Compound  Space group  Case  Method  Remark  l = 1 component of the spin population in the atom's PAW sphere [electrons]
α-Al₂O₃  #167  Ga–Ga complex (Ga_Al–Ga_Al), charge -1, spin 1/2, about C1 symmetry, nucleus: O with 2 Al at 1.80 to 1.89 Å and 1 Ga at 1.86 Å, 2.29 Å from the atom with the most spin  HSE06 hybrid DFT  this charge is never the stable one  0.027
α-quartz SiO₂  -  Hf–As complex (Hf_Si–As_Si), charge 0, spin 1/2, about C1 symmetry, nucleus: O with 1 Si at 1.62 Å and 1 As at 1.79 Å, 1.79 Å from the atom with the most spin  HSE06 hybrid DFT  this charge is never the stable one  0.153
AlN  -  Be–Be complex (Be_Al–Be_Al), charge -1, spin 1/2, about Cs symmetry, nucleus: N with 4 Al at 1.88 to 1.91 Å, 2.89 Å from the atom with the most spin, mean of 2 alike  HSE06 hybrid DFT  -  0.023
ferroelectric orthorhombic HfO₂  -  Sc–N complex (Sc_Hf–N_O), charge +1, spin 1/2, on the O site with 3 Hf at a mean 2.10 Å, about C1 symmetry, nucleus: O with 4 Hf at 2.12 to 2.29 Å, 2.5 Å from the atom with the most spin  HSE06 hybrid DFT  the electron may be partly the host's own  0.013
monoclinic ZrO₂  -  Cl–C complex (Cl_O–C_O), charge 0, spin 1/2, on the O site with 4 Zr at a mean 2.21 Å and the O site with 3 Zr at a mean 2.09 Å, about C1 symmetry, nucleus: O with 4 Zr at 2.14 to 2.36 Å, 2.76 Å from the atom with the most spin  HSE06 hybrid DFT  this charge is never the stable one  0.011
β-Ga₂O₃  #12  Fe–Be complex (Fe_Ga–Be_Ga), charge -1, spin 5/2, on the Ga site with 4 O at a mean 1.84 Å and the Ga site with 6 O at a mean 2.00 Å, about C1 symmetry, nucleus: O with 1 Be at 1.69 Å, 1 Fe at 1.91 Å and 1 Ga at 1.93 Å, 1.91 Å from the atom with the most spin  HSE06 hybrid DFT  -  0.163
MgO  -  N–N complex (N_O–N_O), charge +3, spin 1/2, about C2v symmetry, nucleus: N with 1 N at 1.19 Å and 4 Mg at 1.98 to 2.51 Å, part of the defect, 1.19 Å from the atom with the most spin  HSE06 hybrid DFT  -  0.278
GaN  -  Au replacing Ga, charge -1, spin 1/2, about C3v symmetry, nucleus: N with 3 Ga at 1.92 Å and 1 Au at 2.15 Å, 2.15 Å from the atom with the most spin  HSE06 hybrid DFT  -  0.216
rutile TiO₂  #136  Ir replacing Ti, charge 0, spin 1/2, about C2h symmetry, nucleus: O with 1 Ir at 1.96 Å and 2 Ti at 1.97 to 1.98 Å, 1.96 Å from the atom with the most spin, mean of 2 alike  HSE06 hybrid DFT  -  0.055
HfZrO4  Pc  Mg on Hf's site next to Y on Hf's site, polar orthorhombic phase, Hf and Zr in alternate (001) planes, charge 0, spin 1/2, about C1 symmetry, nucleus: O with 2 Hf at 2.09 to 2.13 Å, 1 O at 2.17 Å and 1 Zr at 2.21 Å, 2.17 Å from the atom with the most spin  HSE06 hybrid DFT  a lower, rearranged state exists  0.307